crystal	case	theory	remark	minimum Ti–Si bond length [Å]	longest Ti–Si bond [Å]	Ti(surface)-Cl(adsorbate) bond distance [Å]	Ti(surface)-Ta(adsorbate) bond distance [Å]
clean C54 TiSi₂(001) surface	surface Ti atom (bonded to 8 Si, and to Cl and Ta of the adsorbate; level with the adsorbate-free surface's top heavy atom; one of 2 alike) beside intact adsorbed TaCl5, surface coverage 0.64 nm⁻²	r2SCAN+rVV10	the thin slab distorts; the surface is metastable, as it has a lower form; at best metastable, as a reacted form is lower	2.57	2.84	2.38	3.13